Lu2PBi (space group No. 166) by DFT (PBEsol) → mean atomic volume 24.1 Å3/atom
In2Ga2P2BiSb (space group No. 156), m/n superlattice, m = 1, n = 1 by PET-MAD-S 1.6 (machine-learned potential) → mean atomic volume 28.0 Å3/atom